Relaxed structures from a DFT study of N on O's site at the threading mixed (a+c) dislocation in ZnO (P63mc)

They can include metastable forms and reference structures, such as a clean host or a free molecule. Learned potentials proposed many of the starting structures, and made any amorphous part.

The defect in the dipole's cell (NO335Zn336, charge -1), relaxed in r2SCAN:
672
Lattice="19.4025 -19.5811 2.2742 19.1206 19.5811 -3.3933 0 0 10.4225" pbc="T T T"
O 21.899 9.295 -1.953
O 17.098 12.103 -2.007
O 23.555 12.122 -1.982
O 15.6 14.987 -1.961
O 20.347 12.101 -1.921
Zn 28.382 7.457 -1.781
O 18.894 14.91 -1.82
O 22.134 14.924 -1.811
Zn 13.812 10.29 -1.655
Zn 26.74 10.236 -1.61
O 17.66 17.711 -1.612
O 20.874 17.71 -1.602
Zn 15.411 7.355 -1.505
Zn 15.459 13.074 -1.462
Zn 26.923 4.724 -1.373
Zn 25.172 7.473 -1.421
Zn 17.021 10.21 -1.419
Zn 23.523 10.253 -1.381
Zn 25.187 13.052 -1.396
Zn 18.698 7.416 -1.302
Zn 21.961 7.45 -1.273
Zn 20.283 10.224 -1.321
Zn 18.713 13.014 -1.296
Zn 21.962 13.037 -1.275
Zn 17.247 15.82 -1.184
Zn 20.525 4.662 -1.096
Zn 23.758 4.672 -1.142
Zn 20.513 15.822 -1.123
Zn 35.753 0.902 -0.989
Zn 32.557 1.306 -0.958
Zn 28.904 2.093 -1.046
Zn 25.767 1.911 -0.909
Zn 19.268 18.618 -0.895
Zn 19.364 1.903 -0.811
Zn 22.568 1.898 -0.826
N 32.786 4.757 -0.776
Zn 30.668 -0.519 -0.747
Zn 21.336 -0.892 -0.479
Zn 24.536 -0.889 -0.511
Zn 27.71 -0.834 -0.531
O 8.457 1.941 -0.507
O 11.656 1.886 -0.521
Zn 34.465 3.832 -0.502
O 7.221 4.707 -0.281
Zn 26.587 -3.662 -0.163
Zn 13.012 0.555 -0.202
O 31.694 -4.406 -0.133
O 10.552 4.626 -0.116
O 9.027 7.479 -0.076
Zn 29.876 -3.527 0.027
Zn 3.653 0.914 0.033
Zn 6.85 0.93 0.02
Zn 10.03 0.876 0.01
O 29.77 4.792 0.022
O 10.692 10.321 0.063
Zn 28.384 -6.422 0.159
Zn 17.034 -3.748 0.156
Zn 5.582 3.734 0.249
O 12.304 7.388 0.178
O 28.236 7.549 0.181
Zn 8.832 3.715 0.315
O 13.865 10.307 0.342
Zn 31.531 4.018 0.375
O 13.955 4.407 0.364
Zn 7.358 6.543 0.441
O 26.652 10.304 0.357
Zn 31.615 -6.32 0.469
Zn 12.125 3.571 0.526
O 15.469 7.362 0.495
O 25.111 7.486 0.547
O 15.505 13.107 0.528
O 12.334 -4.744 0.638
O 26.814 4.705 0.592
Zn 10.592 6.47 0.612
Zn 29.927 6.642 0.578
O 17.054 10.228 0.569
O 23.48 10.284 0.592
O 25.119 13.118 0.577
Zn 15.58 -6.594 0.684
O 33.839 -1.749 0.672
O 18.718 7.404 0.685
O 21.947 7.444 0.704
O 20.28 10.241 0.659
O 18.721 13.05 0.688
O 21.932 13.08 0.702
O 10.737 -7.504 0.802
O 17.249 4.552 0.787
O 23.733 4.64 0.833
Zn 12.228 9.284 0.802
Zn 28.33 9.385 0.81
O 17.268 15.876 0.806
Zn 33.33 -3.651 0.869
O 28.965 1.956 0.928
O 20.53 4.62 0.889
Zn 13.822 6.328 0.947
O 20.494 15.878 0.861
Zn 14.041 -3.966 1.044
O 35.781 0.976 0.997
O 32.596 1.295 1.02
Zn 13.795 12.203 0.965
O 25.794 1.843 1.076
Zn 28.459 3.827 1.144
Zn 26.777 6.59 1.079
Zn 15.396 9.268 1.08
Zn 25.125 9.349 1.133
O 19.24 18.68 1.085
O 7.59 -7.477 1.193
Zn 12.418 -6.612 1.222
O 9.296 -4.694 1.219
O 30.614 -0.571 1.201
O 16.171 1.724 1.198
O 19.381 1.83 1.175
O 22.589 1.84 1.158
Zn 17.066 12.103 1.213
Zn 15.563 14.949 1.247
Zn 17.075 6.474 1.264
Zn 23.583 6.532 1.327
Zn 18.656 9.296 1.259
Zn 21.911 9.322 1.281
Zn 20.335 12.101 1.309
Zn 23.565 12.128 1.256
Zn 10.822 -9.368 1.397
O 27.718 -0.935 1.439
Zn 35.492 -0.933 1.399
Zn 15.582 3.628 1.369
Zn 20.348 6.521 1.383
Zn 18.872 14.886 1.403
Zn 22.119 14.905 1.421
O 6.199 -4.64 1.48
O 11.338 -1.954 1.527
O 21.352 -0.965 1.505
O 24.556 -0.963 1.469
Zn 25.361 3.73 1.482
O 34.541 3.87 1.5
O 14.939 -1.355 1.574
O 18.134 -1.018 1.57
Zn 32.497 -0.653 1.575
Zn 18.901 3.725 1.565
Zn 22.161 3.73 1.587
Zn 17.637 17.662 1.613
Zn 20.847 17.676 1.625
Zn 9.252 -6.585 1.708
O 8.17 -1.826 1.667
Zn 10.945 -3.843 1.77
O 23.358 -3.756 1.791
O 26.626 -3.752 1.828
O 4.964 -1.837 1.758
O 12.969 0.584 1.752
Zn 27.47 1 1.778
Zn 30.725 1.54 1.773
Zn 34.242 1.967 1.767
O 20.139 -3.761 1.872
Zn 17.828 0.906 1.939
Zn 21.004 0.943 1.907
Zn 24.223 0.948 1.864
O 20.132 -14.896 2.032
O 23.355 -14.883 1.961
O 21.903 -6.549 2.041
O 25.148 -6.538 2.014
O 29.963 -3.652 2.033
O 3.677 0.956 2.014
O 6.879 0.981 1.999
O 10.049 0.95 1.982
O 21.89 -12.118 2.115
O 25.143 -12.096 2.089
O 23.565 -9.327 2.106
O 26.831 -9.298 2.15
O 28.422 -6.473 2.147
O 16.971 -3.875 2.117
Zn 7.822 -3.718 2.097
Zn 14.853 0.64 2.122
O 16.971 -14.85 2.224
O 20.332 -9.347 2.212
O 18.692 -6.591 2.232
Zn 4.626 -3.725 2.237
Zn 22.974 -1.854 2.219
Zn 26.176 -1.84 2.211
Zn 29.409 -1.713 2.174
O 31.331 3.664 2.226
O 5.611 3.78 2.234
Zn 19.852 -18.699 2.342
O 18.672 -12.101 2.279
Zn 19.777 -1.86 2.284
O 8.877 3.78 2.306
Zn 16.596 -1.967 2.385
Zn 13.066 -1.474 2.352
Zn 9.832 -0.978 2.355
Zn 6.586 -0.924 2.437
O 7.385 6.58 2.425
Zn 21.757 -15.878 2.545
O 17.105 -9.328 2.479
O 31.677 -6.329 2.473
Zn 21.773 -4.648 2.535
Zn 24.994 -4.628 2.504
Zn 3.359 -0.939 2.481
O 12.208 3.674 2.53
Zn 33.025 4.649 2.478
O 29.832 6.547 2.55
O 15.452 -12.066 2.598
O 15.488 -6.534 2.648
Zn 28.29 -4.539 2.621
O 10.635 6.505 2.601
Zn 18.556 -15.906 2.655
Zn 23.525 -13.056 2.681
Zn 25.197 -10.232 2.74
Zn 23.537 -7.444 2.683
Zn 26.781 -7.4 2.722
Zn 18.634 -4.696 2.715
Zn 11.732 1.738 2.698
Zn 2.072 1.854 2.733
Zn 5.279 1.883 2.71
Zn 8.49 1.873 2.724
Zn 20.301 -13.082 2.769
Zn 21.972 -10.27 2.775
Zn 28.436 -10.223 2.843
Zn 20.346 -7.478 2.798
O 12.272 9.283 2.799
O 28.252 9.324 2.778
O 13.909 -9.285 2.889
Zn 30.029 -7.35 2.921
O 13.842 -3.66 2.889
O 33.406 -3.587 2.878
Zn 7.234 4.677 2.944
Zn 17.103 -13.056 2.991
Zn 18.763 -10.268 2.957
Zn 31.588 -4.398 3.047
O 13.877 6.325 2.951
O 13.851 12.193 2.967
O 12.27 -11.998 3.082
Zn 17.158 -7.474 3.088
O 28.328 3.674 3.11
Zn 10.532 4.581 3.095
O 26.694 6.511 3.051
Zn 9.002 7.474 3.143
O 15.438 9.247 3.076
O 25.077 9.312 3.104
O 12.326 -6.496 3.189
Zn 15.506 -4.65 3.2
Zn 30.01 4.708 3.205
O 18.673 9.276 3.243
O 17.097 12.104 3.205
O 23.552 12.125 3.23
Zn 15.57 -10.256 3.293
O 17.109 6.433 3.254
O 23.536 6.476 3.303
O 21.896 9.296 3.258
Zn 10.651 10.331 3.278
O 20.345 12.103 3.29
O 15.599 14.988 3.251
Zn 13.928 -13.075 3.389
O 10.713 -9.259 3.361
O 35.464 -0.871 3.378
O 15.646 3.549 3.376
O 20.34 6.476 3.364
Zn 12.239 7.378 3.386
Zn 28.36 7.483 3.438
O 18.892 14.912 3.391
O 22.132 14.926 3.4
O 32.415 -0.628 3.539
O 25.283 3.642 3.455
Zn 13.841 4.404 3.545
Zn 14.002 -7.459 3.552
O 18.906 3.657 3.556
O 22.122 3.658 3.569
Zn 26.73 10.248 3.601
Zn 13.812 10.291 3.556
O 17.657 17.716 3.599
O 20.871 17.712 3.608
O 9.155 -6.491 3.675
O 10.803 -3.696 3.735
O 30.622 1.34 3.746
Zn 15.41 7.355 3.707
Zn 15.458 13.075 3.749
Zn 12.4 -10.195 3.756
O 24.144 0.859 3.845
O 27.359 0.889 3.764
O 34.227 2.07 3.753
Zn 25.162 7.477 3.787
Zn 17.02 10.211 3.792
Zn 23.518 10.256 3.831
Zn 25.182 13.058 3.815
Zn 12.509 -4.67 3.889
Zn 33.821 -1.865 3.884
O 17.785 0.833 3.916
O 20.953 0.865 3.886
Zn 26.888 4.732 3.85
Zn 18.696 7.417 3.91
Zn 21.957 7.452 3.939
Zn 20.28 10.226 3.89
Zn 18.712 13.016 3.916
Zn 21.959 13.039 3.936
Zn 10.833 -7.442 4.049
Zn 17.213 4.605 3.996
Zn 17.245 15.824 4.027
O 7.73 -3.63 4.069
O 14.773 0.586 4.083
Zn 20.52 4.663 4.117
Zn 23.742 4.675 4.073
Zn 20.511 15.825 4.088
O 4.572 -3.659 4.215
O 22.923 -1.924 4.197
O 26.128 -1.923 4.189
O 29.312 -1.879 4.16
Zn 35.744 0.901 4.217
Zn 32.559 1.256 4.243
Zn 28.89 2.087 4.165
O 19.869 -18.647 4.325
O 19.723 -1.933 4.262
O 12.973 -1.325 4.317
O 9.739 -0.881 4.342
Zn 25.763 1.907 4.302
Zn 19.265 18.621 4.316
Zn 7.631 -7.455 4.438
O 16.593 -2.096 4.362
O 6.516 -0.846 4.418
Zn 16.157 1.857 4.408
Zn 19.363 1.902 4.4
Zn 22.566 1.897 4.385
O 32.906 4.792 4.437
O 21.779 -15.833 4.525
Zn 9.328 -4.715 4.467
O 21.715 -4.69 4.51
O 24.965 -4.669 4.488
O 3.312 -0.876 4.462
Zn 30.657 -0.528 4.473
O 18.58 -15.839 4.632
O 28.296 -4.594 4.62
O 20.302 -13.038 4.745
O 23.537 -13.02 4.66
O 21.958 -10.248 4.75
O 25.206 -10.215 4.721
O 23.518 -7.451 4.661
O 26.796 -7.41 4.71
O 18.541 -4.752 4.682
Zn 6.195 -4.657 4.719
Zn 21.335 -0.892 4.733
Zn 24.534 -0.89 4.701
Zn 27.704 -0.838 4.684
O 2.031 1.908 4.712
O 5.24 1.939 4.69
O 8.456 1.942 4.704
O 11.655 1.886 4.691
Zn 34.574 3.758 4.705
O 28.469 -10.21 4.833
O 20.294 -7.484 4.768
Zn 11.256 -2.072 4.768
Zn 14.903 -1.289 4.806
Zn 18.117 -0.911 4.794
O 18.728 -10.245 4.926
O 30.084 -7.358 4.923
Zn 8.13 -1.875 4.897
O 7.221 4.707 4.931
O 17.097 -12.995 4.96
Zn 23.342 -3.686 5.018
Zn 26.587 -3.665 5.048
Zn 4.934 -1.871 4.988
Zn 13.01 0.555 5.008
Zn 18.282 -17.735 5.08
O 17.076 -7.502 5.055
O 31.694 -4.405 5.078
Zn 20.144 -3.68 5.104
O 10.552 4.626 5.095
O 9.028 7.479 5.136
Zn 23.391 -14.913 5.194
Zn 25.136 -6.483 5.245
O 15.35 -4.766 5.153
Zn 29.874 -3.532 5.24
Zn 3.649 0.915 5.244
Zn 6.848 0.931 5.231
Zn 10.029 0.876 5.221
O 29.833 4.81 5.163
Zn 20.195 -14.931 5.27
Zn 25.151 -12.096 5.319
O 15.506 -10.252 5.26
Zn 23.577 -9.299 5.34
Zn 21.915 -6.495 5.276
O 10.693 10.321 5.275
O 13.87 -13.017 5.391
Zn 21.929 -12.121 5.352
Zn 26.815 -9.274 5.376
Zn 28.384 -6.424 5.371
Zn 17.034 -3.746 5.368
O 12.305 7.388 5.389
O 28.256 7.542 5.402
Zn 17.07 -14.89 5.458
Zn 18.746 -12.116 5.517
Zn 20.375 -9.323 5.452
O 13.896 -7.507 5.517
Zn 18.736 -6.539 5.475
Zn 5.582 3.734 5.461
Zn 8.833 3.715 5.527
Zn 31.56 4.04 5.509
O 13.956 4.406 5.576
O 13.866 10.307 5.553
O 26.657 10.3 5.569
O 12.308 -10.241 5.72
Zn 17.178 -9.348 5.719
Zn 31.616 -6.319 5.68
Zn 12.126 3.571 5.738
Zn 7.36 6.543 5.653
O 15.47 7.362 5.706
O 15.505 13.108 5.74
Zn 15.554 -12.134 5.814
O 26.863 4.702 5.813
Zn 10.593 6.47 5.824
Zn 29.942 6.641 5.817
O 25.119 7.483 5.755
O 17.055 10.228 5.781
O 23.483 10.282 5.804
O 25.121 13.116 5.788
Zn 15.581 -6.585 5.895
O 12.338 -4.732 5.851
O 33.836 -1.745 5.883
O 18.72 7.404 5.896
O 21.952 7.442 5.915
O 20.282 10.239 5.87
O 18.723 13.048 5.899
O 21.934 13.078 5.913
O 10.734 -7.486 6.013
O 17.251 4.551 5.999
O 23.751 4.641 6.047
Zn 12.228 9.284 6.014
Zn 28.333 9.384 6.026
O 17.271 15.872 6.017
Zn 14.002 -9.359 6.141
Zn 33.33 -3.648 6.083
O 28.958 1.964 6.129
O 20.537 4.619 6.102
O 20.497 15.875 6.072
O 35.772 0.986 6.199
O 32.609 1.288 6.208
Zn 13.823 6.328 6.159
Zn 13.795 12.204 6.177
Zn 12.401 -12.107 6.305
Zn 14.044 -3.949 6.26
O 25.793 1.843 6.285
Zn 26.783 6.59 6.292
Zn 15.397 9.267 6.291
Zn 25.128 9.346 6.346
O 19.246 18.676 6.296
O 7.586 -7.467 6.404
Zn 12.418 -6.601 6.431
O 9.294 -4.686 6.43
O 30.616 -0.569 6.417
O 16.172 1.723 6.409
O 19.381 1.829 6.386
O 22.589 1.841 6.369
Zn 28.537 3.855 6.362
Zn 17.066 12.103 6.424
Zn 17.077 6.473 6.476
Zn 23.59 6.533 6.541
Zn 18.657 9.296 6.47
Zn 21.913 9.321 6.493
Zn 20.336 12.1 6.52
Zn 23.567 12.127 6.468
Zn 15.563 14.952 6.458
Zn 10.81 -9.347 6.609
Zn 35.489 -0.925 6.61
Zn 15.584 3.627 6.581
Zn 20.351 6.521 6.595
Zn 18.874 14.883 6.614
Zn 22.12 14.903 6.633
O 6.197 -4.636 6.691
O 11.336 -1.949 6.738
O 21.351 -0.964 6.717
O 24.556 -0.961 6.681
O 27.718 -0.928 6.653
Zn 25.389 3.735 6.687
O 34.487 3.877 6.656
O 14.935 -1.362 6.784
O 18.131 -1.02 6.782
Zn 32.499 -0.647 6.798
Zn 18.905 3.725 6.776
Zn 22.172 3.732 6.798
Zn 17.643 17.659 6.824
Zn 20.851 17.673 6.837
Zn 9.247 -6.575 6.921
O 8.167 -1.822 6.878
Zn 10.944 -3.839 6.981
O 23.359 -3.754 7.002
O 26.626 -3.75 7.039
O 4.962 -1.834 6.97
O 12.969 0.586 6.963
Zn 27.473 1.011 6.989
Zn 30.732 1.557 6.97
Zn 34.232 1.965 7.004
O 18.237 -17.673 7.058
O 20.139 -3.76 7.083
Zn 21.005 0.945 7.118
Zn 24.224 0.951 7.076
O 20.136 -14.893 7.243
O 23.355 -14.883 7.173
O 25.149 -6.536 7.226
O 29.962 -3.651 7.244
Zn 17.829 0.906 7.151
O 3.674 0.959 7.225
O 6.877 0.983 7.21
O 10.048 0.953 7.193
O 21.896 -12.116 7.326
O 25.146 -12.095 7.301
O 23.568 -9.326 7.318
O 21.905 -6.547 7.252
O 16.97 -3.879 7.329
Zn 7.819 -3.714 7.309
Zn 14.854 0.638 7.333
O 31.308 3.615 7.307
O 16.982 -14.829 7.428
O 20.339 -9.343 7.422
O 26.832 -9.297 7.361
O 18.694 -6.59 7.443
O 28.423 -6.472 7.359
Zn 4.623 -3.722 7.449
Zn 22.974 -1.852 7.43
Zn 26.177 -1.837 7.422
Zn 29.409 -1.71 7.386
O 5.606 3.782 7.446
O 18.688 -12.095 7.486
Zn 19.776 -1.859 7.495
O 8.875 3.782 7.517
Zn 19.843 -18.694 7.552
Zn 16.593 -1.97 7.598
Zn 13.061 -1.467 7.564
Zn 9.83 -0.975 7.567
Zn 6.584 -0.921 7.648
O 7.383 6.581 7.636
O 17.113 -9.327 7.688
O 31.677 -6.328 7.684
Zn 21.773 -4.647 7.746
Zn 24.995 -4.626 7.716
Zn 3.356 -0.937 7.692
O 12.207 3.675 7.742
Zn 21.759 -15.879 7.758
O 15.489 -12.064 7.787
Zn 28.29 -4.538 7.832
Zn 32.998 4.623 7.754
O 10.634 6.505 7.812
O 29.861 6.499 7.778
Zn 18.567 -15.901 7.869
Zn 23.529 -13.056 7.894
Zn 23.539 -7.442 7.895
Zn 26.782 -7.399 7.934
O 15.487 -6.542 7.86
Zn 18.635 -4.695 7.927
Zn 11.732 1.739 7.91
Zn 2.068 1.855 7.946
Zn 5.277 1.884 7.922
Zn 8.489 1.874 7.936
Zn 20.312 -13.08 7.983
Zn 21.976 -10.269 7.988
Zn 25.199 -10.232 7.952
Zn 20.349 -7.475 8.011
O 12.271 9.283 8.01
O 28.26 9.306 7.991
Zn 28.437 -10.223 8.055
O 13.914 -9.302 8.107
Zn 30.029 -7.35 8.132
O 13.844 -3.665 8.109
O 33.406 -3.582 8.091
Zn 17.135 -13.046 8.217
Zn 18.772 -10.264 8.169
Zn 7.231 4.677 8.155
O 13.877 6.325 8.162
O 13.851 12.193 8.179
O 12.286 -12.034 8.27
Zn 17.162 -7.473 8.3
Zn 31.588 -4.397 8.259
O 28.386 3.693 8.323
Zn 10.531 4.582 8.306
O 26.701 6.508 8.26
O 15.438 9.246 8.288
O 25.082 9.308 8.315
O 12.328 -6.504 8.399
Zn 15.505 -4.658 8.412
Zn 9.001 7.475 8.354
Zn 15.587 -10.253 8.508
Zn 30.127 4.666 8.492
O 17.11 6.433 8.466
O 23.542 6.476 8.515
O 18.674 9.276 8.455
Zn 10.65 10.331 8.489
Zn 13.98 -12.979 8.603
O 10.724 -9.273 8.575
O 35.474 -0.876 8.587
O 15.646 3.549 8.587
O 20.343 6.476 8.576
Zn 12.239 7.378 8.597
O 25.302 3.645 8.659
Zn 14.001 -7.47 8.762
O 32.429 -0.606 8.76
O 18.909 3.657 8.767
O 22.13 3.659 8.779
Zn 13.842 4.404 8.755
O 9.16 -6.497 8.889
O 10.804 -3.698 8.946
O 30.629 1.346 8.95
Zn 12.403 -10.221 8.966
O 27.368 0.899 8.979
O 34.254 2.055 8.969
Zn 12.507 -4.677 9.099
Zn 33.825 -1.854 9.094
O 17.786 0.833 9.128
O 20.955 0.866 9.098
O 24.148 0.862 9.057
Zn 17.215 4.604 9.207
Zn 10.838 -7.452 9.261
O 7.733 -3.632 9.282
O 14.775 0.584 9.293
O 4.573 -3.66 9.426
O 22.924 -1.923 9.409
O 26.132 -1.919 9.4
O 29.32 -1.873 9.371
O 19.864 -18.643 9.533
O 19.723 -1.933 9.473
O 12.972 -1.324 9.528
O 16.593 -2.097 9.575
O 9.74 -0.881 9.554
O 6.518 -0.847 9.63
Zn 16.157 1.856 9.619
O 21.766 -15.83 9.738
Zn 7.633 -7.457 9.65
Zn 9.33 -4.718 9.678
O 21.715 -4.691 9.721
O 24.966 -4.667 9.699
O 3.315 -0.877 9.673
O 18.55 -15.834 9.846
O 28.297 -4.591 9.832
O 23.532 -13.019 9.872
O 25.205 -10.215 9.933
O 23.518 -7.451 9.872
O 26.796 -7.409 9.922
O 18.54 -4.754 9.894
Zn 6.196 -4.658 9.931
O 2.036 1.907 9.923
O 5.243 1.938 9.901
O 20.294 -13.039 9.958
O 21.955 -10.25 9.962
O 28.468 -10.21 10.044
O 20.293 -7.487 9.98
Zn 11.257 -2.074 9.979
Zn 14.902 -1.292 10.019
Zn 18.117 -0.912 10.005
O 18.724 -10.252 10.138
O 30.084 -7.358 10.134
Zn 8.131 -1.877 10.108
O 17.082 -13.005 10.182
Zn 23.341 -3.686 10.229
Zn 4.936 -1.872 10.2
Zn 18.276 -17.736 10.293
O 17.076 -7.51 10.267
Zn 20.143 -3.681 10.315
Zn 23.382 -14.914 10.405
O 15.354 -4.775 10.365
Zn 20.174 -14.933 10.482
O 13.87 -13.036 10.546
Zn 25.148 -12.097 10.53
O 15.506 -10.27 10.473
Zn 21.914 -6.496 10.487
Zn 25.135 -6.482 10.456
Zn 21.923 -12.123 10.564
Zn 23.575 -9.3 10.552
Zn 26.814 -9.273 10.587
Zn 17.02 -14.904 10.683
Zn 18.735 -12.123 10.734
Zn 20.371 -9.326 10.664
O 13.895 -7.518 10.726
Zn 18.733 -6.543 10.687
O 12.313 -10.278 10.929
Zn 17.174 -9.356 10.934
Zn 15.537 -12.15 11.056
Zn 13.998 -9.371 11.347
Zn 12.433 -12.145 11.549
O 18.25 -17.682 12.267
